## Cu2HgSiTe4(001)/PbZrO3(001) heterojunction
r2SCAN+rVV10 with HSE06 band edges results
VBO (Cu2HgSiTe4 − PbZrO3): 1.40 eV
CBO (Cu2HgSiTe4 − PbZrO3): -1.44 eV

## TiPtGe(110)/Y3Al5O12(110) heterojunction
r2SCAN+rVV10 with HSE06 band edges results
VBO (TiPtGe − Y3Al5O12): 3.81 eV
CBO (TiPtGe − Y3Al5O12): -0.937 eV

## GaSb(110)/Ca3SnO(110) heterojunction
r2SCAN+rVV10 with HSE06 band edges results
VBO (GaSb − Ca3SnO): -0.313 eV
CBO (GaSb − Ca3SnO): 0.0606 eV

## CaF2(110)/AlN(11-20) heterojunction
r2SCAN+rVV10 with HSE06 band edges results
VBO (CaF2 − AlN): -4.18 eV
CBO (CaF2 − AlN): -0.335 eV